Computed values

Co (No. 194), Ta substituting for Co at the basal ⟨a⟩ edge dislocation, slip vector 1/3⟨11-20⟩, slip plane (0001), line sense along ⟨1-100⟩, linear defect density 1 per 8.7 Å | RPBE | nearest-neighbor distance of Ta in the bulk 2.58 angstrom | Löwdin charge of Ta in the bulk -0.17 e | m_Hirshfeld(Ta) in the bulk 0.53 Bohr magnetons
Al3Sc (No. 221), Ta substituting for Al at the (111) superlattice intrinsic stacking fault (SISF), rigid-body shift (1/3)[-1-12] | DFT (r2SCAN) | nearest-neighbour distance of Ta at the site closest to the fault plane 2.785 angstrom | net atomic charge of Ta from Bader analysis, far from the fault -0.73 e | shortest interatomic distance to Ta at a site far from the fault 2.821 angstrom | V_rel (far from the fault) 6.6 Å3
Nb (No. 229), substitutional Ta on the Nb site at the 1/2⟨111⟩ edge dislocation, 1/2⟨111⟩(110) slip system, dislocation line along ⟨112⟩, one defect every 8.0 Å along the dislocation | DFT-PBEsol | nearest-neighbor distance of Ta in the bulk 2.84 angstrom | Löwdin charge of Ta in the bulk 0.08 e
W (Im-3m), Ta on W's site at the 1/2⟨111⟩ screw dislocation, Burgers vector 1/2⟨111⟩, line along ⟨111⟩, one defect per 8.2 Å of line | DFT-PBEsol | nearest-neighbor distance of Ta in the bulk 2.75 angstrom | Löwdin charge of Ta in the bulk 0.07 e